VCrRh6 (Fm-3m), double counting: fixed, kelvin: 600 | PBEsol+DMFT at 600 K with a fixed double counting, paramagnetic | DMFT-calculated electronic gap of the paramagnet 0.0 eV | DMFT mass enhancement 2.2 | γ_DMFT per f.u. 47.5 mJ/(mol K²) | long-time local moment from DMFT 1.9 Bohr magnetons | equal-time local moment from DMFT 2.76 Bohr magnetons
TlMgSm (P-62m) | r²SCAN | formation energy -0.5 eV atom⁻¹
BaNi2F6 (Fm-3m) | r2SCAN linear response, Monte Carlo | Néel point calculated by the linear-response method 301 K
PdNa2H4 (I4/mmm) | GGA-PBE | crystal density 2.76 g/cm3 | formation energy with respect to competing phases -41 meV/atom | atomization energy per atom 2.39 eV atom⁻¹
CsNbMo2S3 (P21/m) | r2SCAN+rVV10 | elastic shear modulus 18 GPa | elastic modulus (E) 46 GPa
GaZn2Au2K (Cmmm) | r²SCAN | total magnetic moment per atom 0.0 μB/atom
PtTeSe (P3m1) | optB86b-vdW | calculated band gap 0.0 eV
gallium monoiodide (Pnma) | r2SCAN+rVV10 | total magnetic moment per atom 0.0 μB/atom
magnesium molybdate (F-43m) | GGA-PBE | crystal density 1.92 g/cm3 | formation energy with respect to competing phases -23 meV/atom | atomization energy per atom 5.71 eV atom⁻¹
PbGeF6 (Fm-3m) | r²SCAN | crystal density 4.26 g/cm3 | atomization energy per atom 4.14 eV atom⁻¹
strontium tantalum oxynitride (Ima2) | G0W0 from r2SCAN (with r2SCAN's spin-orbit coupling added) | calculated direct QP gap (G₀W₀+SOC) 2.68 eV | calculated difference between the direct and fundamental band gaps (G0W0+SOC) 0.00 eV
IrAgRb2Cl6 (Fm-3m), gap: HSE06, wavelength: 589, thickness: 500 | HSE06 (with PBE's spin-orbit coupling added) | calculated offset of the smallest direct gap above the band gap in the presence of spin-orbit interaction 0.00 eV
CdCsP (P4/nmm) | r2SCAN+rVV10 | volume 29 Å^3/atom
calcium zirconium sulfide (R3c) | r2SCAN+D3 | crystal density 3.26 g/cm3 | formation energy with respect to competing phases 63 meV/atom
CoSrOSe (P6_3mc) | r2SCAN+rVV10 | formation energy -1.8 eV atom⁻¹
BiLu3O6 (Ibca) | r²SCAN | total magnetic moment per atom 0.0 μB/atom